First-principles data

## HgZn<sub>2</sub>S<sub>2</sub>Te in No. 156
Stillinger-Weber (force field) results
remark: without LO-TO splitting
highest zone-center phonon: 442 cm⁻¹